First-principles data

With r²SCAN+U, we obtain for tetragonal MnSbF4 (space group I41/amd, No. 141) an effective mass of holes in the a–b plane of 1.3 m_e and a hole mass parallel to the c-axis of 0.36 m_e.
With r2SCAN meta-GGA, we obtain for Pm(SeO3)Cl (space group Pnma) a m*_h,a of 3.7 m_e, a hole mass parallel to the c-axis of 9.7 m_e and a m_h* along b of 10 m_e.
With r²SCAN+rVV10, we obtain for CdZnTe2 (space group R3m) an effective mass of holes in the a–b plane of 0.38 m_e and a hole mass parallel to the c-axis of 1.3 m_e.
With r²SCAN+rVV10, we obtain for hexagonal W2MoTe2Se4 (space group P-6m2, No. 187) an effective mass of holes in the a–b plane of 0.71 m_e.
With r2SCAN meta-GGA, we obtain for LiPb2IO6 (space group C2/m) a m_h* along b of 1.4 m_e, a hole effective mass at 12° from the normal to the bc plane of 1.5 m_e and a hole band mass in a direction inclined at 12° to [001] of 2.8 m_e.
Calculations on rhombohedral La9InGe3S21 (space group R3, No. 146) with r2SCAN meta-GGA yield an effective mass of holes in the a–b plane of 5.4 m_e and a hole mass parallel to the c-axis of 5.2 m_e.
With r²SCAN+rVV10, we obtain for triclinic C12H24MnN6O8 (space group P-1, No. 2) a m*_h,a of 1.5 m_e.
Calculations on orthorhombic Tl2MnBr3F (space group Immm, No. 71) with r²SCAN+U+rVV10 yield a m_h* along b of 0.41 m_e, a m*_h,a of 0.67 m_e and a hole mass parallel to the c-axis of 1.9 m_e.
Calculations on monoclinic Na2Ni2B12O21 (space group C2/c, No. 15) with r²SCAN+U yield a m_h* along b of 12 m_e and a hole band mass in a direction inclined at 9° to [001] of 45 m_e.
With r2SCAN meta-GGA, we obtain for NaCd2AlF8 (space group Cmmm) a hole mass parallel to the c-axis of 1.9 m_e and a m_h* along b of 26 m_e.
Calculations on orthorhombic GdNpPO (space group Pmc21, No. 26) with r2SCAN meta-GGA yield a m_h* along b of 0.88 m_e, a hole mass parallel to the c-axis of 1.1 m_e and a m*_h,a of 2.6 m_e.
Calculations on C28H36N2O4S2 (space group P-1) with r²SCAN+rVV10 yield a m_h at 4° to [100] of 2.0 m_e and a hole mass m_h at 11° off the b-axis of 4.3 m_e.
Calculations on monoclinic RbSc(CO3)2 (space group C2/c, No. 15) with r2SCAN meta-GGA yield a m_h* along b of 3.2 m_e, a m_h at 6° to [100] of 3.5 m_e and an effective mass of holes at 6° to the ab-plane normal of 30 m_e.
With r2SCAN meta-GGA, we obtain for monoclinic Hf3N4 (space group C2/m, No. 12) a hole effective mass at 16° from the normal to the bc plane of 0.49 m_e, a m_h* along b of 1.1 m_e and a hole band mass in a direction inclined at 16° to [001] of 1.1 m_e.
With r2SCAN meta-GGA, we obtain for monoclinic K3Mg2PaS6 (space group C2/m, No. 12) a m*_h,a of 1.1 m_e, a m_h* along b of 1.2 m_e and a hole effective mass m_h* normal to the (001) plane of 15 m_e.
With r2SCAN meta-GGA, we obtain for triclinic Li2BiS3 (space group P-1, No. 2) a hole mass 6° off [1−1−1] of 0.36 m_e, a hole mass 10° off [1−11] of 0.64 m_e and a hole mass 16° off [11−1] of 4.6 m_e.
Calculations on tetragonal K2CaZr(C2O4)4·8H2O (space group I-4, No. 82) with r²SCAN+rVV10 yield an effective mass of holes in the a–b plane of 4.9 m_e and a hole mass parallel to the c-axis of 29 m_e.
With r2SCAN meta-GGA, we obtain for orthorhombic YCuSe2 (space group Pnma, No. 62) a m_h* along b of 0.60 m_e, a hole mass parallel to the c-axis of 1.1 m_e and a m*_h,a of 1.3 m_e.
With r2SCAN meta-GGA, we obtain for rhombohedral CsRhS2 (space group R-3m, No. 166) an effective mass of holes in the a–b plane of 0.98 m_e and a hole mass parallel to the c-axis of 2.5 m_e.
Calculations on Rb3Pm3ZrS8 (space group R-3m) with r²SCAN+rVV10 yield an effective mass of holes in the a–b plane of 0.64 m_e and a hole mass parallel to the c-axis of 9.2 m_e.
With r²SCAN+U+rVV10, we obtain for orthorhombic TlFeO2Br2 (space group Pmm2, No. 25) a m_h* along b of 1.1 m_e, a m*_h,a of 1.8 m_e and a hole mass parallel to the c-axis of 6.9 m_e.
With r²SCAN+rVV10, we obtain for TeOF2 (space group Pnna) a m*_h,a of 1.6 m_e, a hole mass parallel to the c-axis of 2.5 m_e and a m_h* along b of 2.9 m_e.
Calculations on orthorhombic Y2O2(CO3) (space group Ama2, No. 40) with r2SCAN meta-GGA yield a m*_h,a of 1.9 m_e, a hole mass parallel to the c-axis of 2.6 m_e and a m_h* along b of 6.5 m_e.
With r²SCAN+rVV10, we obtain for monoclinic ReBrCl6 (space group C2/c, No. 15) a hole mass 18° off [10−1] of 3.5 m_e, a hole mass 8° off [101] of 18 m_e and a m_h* along b of 25 m_e.